dolomite-type CdMgC2O6
functional: MACE-MPA-0 (machine-learned potential)
shear modulus (Hill average): 46.10 GPa
Young's modulus (Hill average): 120.0 GPa
elastic constant C11: 200.2 GPa
elastic constant C12: 81.38 GPa
elastic constant C13: 59.80 GPa
elastic constant C33: 131.8 GPa

Ga3B2As4Sb [Cm]
functional: PET-MAD-S 1.6 (machine-learned potential)
shear modulus (Hill average): 59.13 GPa
Young's modulus (Hill average): 142.1 GPa
Poisson's ratio (Hill average): 0.202
Vickers hardness (empirical estimate): 8.928 GPa
longitudinal speed of sound in a polycrystal: 5.370 km/s
transverse speed of sound in a polycrystal: 3.282 km/s

UMo4C4 [I4/m]
functional: SevenNet-l3i5 (machine-learned potential)
shear modulus (Hill average): 66.82 GPa
Young's modulus (Hill average): 181.4 GPa
elastic constant C11: 388.6 GPa
elastic constant C12: 183.8 GPa
elastic constant C13: 156.1 GPa
elastic constant C33: 227.8 GPa

ZrFe2Ge [Fm-3m]
functional: PBEsol
shear modulus (Hill average): 105.4 GPa
Young's modulus (Hill average): 270.8 GPa
elastic constant C11: 365.0 GPa
elastic constant C12: 131.9 GPa
elastic constant C44: 98.55 GPa
Poisson's ratio (Hill average): 0.285

ZnMn2W [P4/mmm]
functional: HSE06
remark: doubtful
shear modulus (Hill average): 74.34 GPa
Young's modulus (Hill average): 181.1 GPa
elastic constant C11: 187.3 GPa
elastic constant C12: 84.27 GPa
elastic constant C13: 69.37 GPa
elastic constant C33: 151.1 GPa

AuCuSr4As2 [I4mm]
functional: SevenNet-l3i5 (machine-learned potential)
shear modulus (Hill average): 13.69 GPa
Young's modulus (Hill average): 36.38 GPa
highest zone-centre vibration of the computed cell: 162.8 cm⁻¹
energy relative to the P4/mmm order with 100% unlike pairs: -6.041 meV/atom
Poisson's ratio (Hill average): 0.329
longitudinal speed of sound in a polycrystal: 3.103 km/s

SrGeZnSb2 [Cmc21]
functional: PET-MAD-S 1.6 (machine-learned potential)
shear modulus (Hill average): 23.48 GPa
Young's modulus (Hill average): 59.48 GPa
Poisson's ratio (Hill average): 0.266
longitudinal speed of sound in a polycrystal: 3.603 km/s
transverse speed of sound in a polycrystal: 2.033 km/s
elastic Debye temperature: 223.3 K

AlB6N7 [R3]
functional: PET-OMat-S (machine-learned potential)
shear modulus (Hill average): 75.87 GPa
Young's modulus (Hill average): 189.8 GPa
elastic constant C11: 615.1 GPa
elastic constant C12: 148.4 GPa
elastic constant C13: 60.72 GPa
elastic constant C33: 51.76 GPa